Computed values

formula	space group	case	theory	remark	result
orthorhombic FeCo2Ni2Pt	Amm2, orthorhombic	ordering with Amm2 symmetry, 50% of pairs unlike	EAM (force field)	-	ΔE vs. Cm order 0.233 meV atom⁻¹
PtPdAgIn	Pmmm	-	PET-OMAD-S (machine-learned potential)	-	K0 157 GPa
tetragonal MgIn2GeN4	I-42m, tetragonal	-	r2SCAN	-	elastic stiffness coefficient c13 126.8 GPa; elastic stiffness coefficient c33 187.0 GPa; elastic stiffness coefficient c44 107.1 GPa; Hill-averaged Poisson ratio 0.297; longitudinal wave velocity of the polycrystalline aggregate 6.448 km/s; transverse elastic wave velocity in the polycrystal 3.463 km/s
orthorhombic Zr4FeN2	Cmcm, orthorhombic	FM	SOGGA	doubtful: it includes the strain energy of another functional's geometry	enthalpy of formation -1.24 eV atom⁻¹